r2SCAN-D4//ωB97X-D3(BJ) run on the gas-phase dissociative ionization e⁻ + InCl2(NEt2) → InCl2 + NEt2⁺ (rearranged) + 2 e⁻ (remark: not checked against measurements) finished: thermodynamic threshold (T = 0 K) = 7.35 eV
ωB97M-V//ωB97X-D3(BJ) run on gas-phase dissociative ionization e⁻ + NiCpH → NiCp + H⁺ + 2 e⁻ (remark: not checked against measurements) finished: thermodynamic threshold (T = 0 K) = 16.20 eV
ωB97M-V//ωB97X-D3(BJ) run on O-atom loss on electron ionization of gaseous IrO2H2 (products: Ir(O)H2⁺ + O + 2 e⁻) (remark: not checked against measurements) finished: thermodynamic threshold (T = 0 K) = 13.72 eV
r2SCAN-D4//ωB97X-D3(BJ) run on the gas-phase dissociative ionization e⁻ + Si(NH2)2 → Si(NH2)⁺ + NH2 + 2 e⁻ (remark: not checked against measurements) finished: thermodynamic threshold (T = 0 K) = 11.08 eV
CCSD(T)//ωB97X-D3(BJ) run on fragmentation of a free Ti(SH) molecule into Ti⁺ + SH⁻ by inelastic electron scattering (remark: not checked against measurements) finished: thermodynamic threshold (T = 0 K) = 7.83 eV
PBE0-D3(BJ)//ωB97X-D3(BJ) run on gas-phase ion-pair formation e⁻ + WF5(OEt) → WF5⁻ + OEt⁺ (rearranged) + e⁻ (remark: not checked against measurements) finished: thermodynamic threshold (T = 0 K) = 7.95 eV
B2GP-PLYP-D3(BJ)//ωB97X-D3(BJ) run on process e⁻ + ZrO(OH) → ZrO + OH⁻ (dissociative attachment, gas phase) (remark: not checked against measurements; a ground state's spin is unsure) finished: thermodynamic threshold (T = 0 K) = 3.43 eV
CCSD(T)//ωB97X-D3(BJ) run on gas-phase dissociative ionization e⁻ + InMe(SiH3) → In(SiH3)⁺ + CH3 + 2 e⁻ (remark: not checked against measurements) finished: thermodynamic threshold (T = 0 K) = 8.38 eV
CCSD(T)//ωB97X-D3(BJ) run on dissociative electron attachment to gas-phase CaCl2 yielding Cl⁻ and CaCl (remark: not checked against measurements) finished: thermodynamic threshold (T = 0 K) = 1.45 eV
PBE0-D3(BJ)//ωB97X-D3(BJ) run on gas-phase dissociative ionization e⁻ + MgH(vinyl) → MgH + C2H3⁺ + 2 e⁻ (remark: not checked against measurements) finished: thermodynamic threshold (T = 0 K) = 11.58 eV
B2GP-PLYP-D3(BJ)//ωB97X-D3(BJ) run on the gas-phase dissociative ionization e⁻ + BH2(SiH3) → BH(SiH3)⁺ + H + 2 e⁻ (remark: not checked against measurements) finished: thermodynamic threshold (T = 0 K) = 11.73 eV
PBE0-D3(BJ)//ωB97X-D3(BJ) run on gas-phase ion-pair formation e⁻ + RhMe → Rh⁺ + CH3⁻ + e⁻ (remark: not checked against measurements; a ground state's spin is unsure; an atom's spin-orbit lowering may be too small) finished: thermodynamic threshold (T = 0 K) = 9.93 eV
PBE0-D3(BJ)//ωB97X-D3(BJ) run on gas-phase dissociative attachment (e + SnF4(NH3) → NH3 + SnF4⁻) (remark: not checked against measurements) finished: thermodynamic threshold (T = 0 K) = -1.31 eV
B2GP-PLYP-D3(BJ)//ωB97X-D3(BJ) run on gas-phase dissociative electron attachment e⁻ + SiCl3(Me-amd) → SiCl3⁻ + Me-amd, Me-amd: N,N'-dimethylacetamidinato (remark: not checked against measurements) finished: thermodynamic threshold (T = 0 K) = 1.60 eV
r2SCAN-D4//ωB97X-D3(BJ) run on gas-phase dissociative ionization e⁻ + GaHEt → GaH + C2H5⁺ + 2 e⁻ (remark: not checked against measurements) finished: thermodynamic threshold (T = 0 K) = 9.58 eV
PBE0-D3(BJ)//ωB97X-D3(BJ) run on the gas-phase dissociative electron attachment e⁻ + RuO3F2 → RuO2F2⁻ + O (remark: not checked against measurements) finished: thermodynamic threshold (T = 0 K) = -1.59 eV
B2GP-PLYP-D3(BJ)//ωB97X-D3(BJ) run on dissociative electron ionisation of an isolated SiHBrI2 molecule giving neutral SiHI2, Br⁺ and 2 outgoing electrons (remark: not checked against measurements) finished: thermodynamic threshold (T = 0 K) = 15.37 eV
B2GP-PLYP-D3(BJ)//ωB97X-D3(BJ) run on gas-phase dissociative electron attachment e⁻ + Re(O)Me → ReMe⁻ + O (remark: not checked against measurements; includes a large, rough spin-orbit shift) finished: thermodynamic threshold (T = 0 K) = 6.20 eV
CCSD(T)//ωB97X-D3(BJ) run on dissociative electron ionisation of an isolated CrO2Cl2 molecule giving neutral CrO2Cl, Cl⁺ and 2 outgoing electrons (remark: not checked against measurements; some of this molecule's thresholds have a large triples correction; spin-contaminated) finished: thermodynamic threshold (T = 0 K) = 16.34 eV
r2SCAN-D4//ωB97X-D3(BJ) run on Cl-atom loss on electron ionization of gaseous SF2Cl (products: SF2⁺ + Cl + 2 e⁻) (remark: not checked against measurements) finished: thermodynamic threshold (T = 0 K) = 11.36 eV
ωB97M-V//ωB97X-D3(BJ) run on gas-phase dissociative ionization e⁻ + Zr(OMe)4(CO) → Zr(OMe)3(CO) + OCH3⁺ (rearranged) + 2 e⁻ (remark: not checked against measurements) finished: thermodynamic threshold (T = 0 K) = 11.60 eV
r2SCAN-D4//ωB97X-D3(BJ) run on dissociative electron attachment to gas-phase C2F yielding F⁻ and C2, parent molecule: fluoroethynyl radical (remark: not checked against measurements) finished: thermodynamic threshold (T = 0 K) = 1.68 eV
B2GP-PLYP-D3(BJ)//ωB97X-D3(BJ) run on gas-phase ion-pair formation e⁻ + InMe(OtBu) → In(OtBu)⁺ + CH3⁻ + e⁻ (remark: not checked against measurements) finished: thermodynamic threshold (T = 0 K) = 8.83 eV
B2GP-PLYP-D3(BJ)//ωB97X-D3(BJ) run on gas-phase dissociative ionization e⁻ + TaF4(SMe) → TaF3(SMe)⁺ + F + 2 e⁻ (remark: not checked against measurements) finished: thermodynamic threshold (T = 0 K) = 12.87 eV
r2SCAN-D4//ωB97X-D3(BJ) run on gas-phase dissociative ionization e⁻ + HfCl4(py) → HfCl4⁺ + pyridine + 2 e⁻, py: pyridine (remark: not checked against measurements) finished: thermodynamic threshold (T = 0 K) = 12.17 eV
B2GP-PLYP-D3(BJ)//ωB97X-D3(BJ) run on gas-phase ion-pair formation e⁻ + SnCl2(thf) → SnCl(thf)⁺ + Cl⁻ + e⁻, thf: tetrahydrofuran (remark: not checked against measurements) finished: thermodynamic threshold (T = 0 K) = 6.42 eV
ωB97M-V//ωB97X-D3(BJ) run on gas-phase ion-pair dissociation e⁻ + SbOF3 → SbF3⁺ + O⁻ + e⁻ (remark: not checked against measurements; unsure, as CCSD(T) disagrees) finished: thermodynamic threshold (T = 0 K) = 12.30 eV
CCSD(T)//ωB97X-D3(BJ) run on the gas-phase dissociative electron attachment e⁻ + CrOBr2 → CrOBr⁻ + Br (remark: not checked against measurements; some of this molecule's thresholds have a large triples correction; spin-contaminated) finished: thermodynamic threshold (T = 0 K) = 1.23 eV
r2SCAN-D4//ωB97X-D3(BJ) run on the gas-phase dissociative electron attachment e⁻ + RuOF → RuO⁻ + F (remark: not checked against measurements; a ground state's spin is unsure) finished: thermodynamic threshold (T = 0 K) = 3.23 eV
CCSD(T)//ωB97X-D3(BJ) run on gas-phase dissociative ionization e⁻ + InH(NMe3) → In(NMe3) + H⁺ + 2 e⁻ (remark: not checked against measurements) finished: thermodynamic threshold (T = 0 K) = 16.23 eV
B2GP-PLYP-D3(BJ)//ωB97X-D3(BJ) run on the gas-phase dissociative electron attachment e⁻ + SiFClBr → SiFCl⁻ + Br (remark: not checked against measurements) finished: thermodynamic threshold (T = 0 K) = 1.32 eV
ωB97M-V//ωB97X-D3(BJ) run on the gas-phase dissociative electron attachment e⁻ + TaCl(NMe2) → TaCl⁻ + NMe2 (remark: not checked against measurements; a ground state's spin is unsure; spin-contaminated) finished: thermodynamic threshold (T = 0 K) = 3.06 eV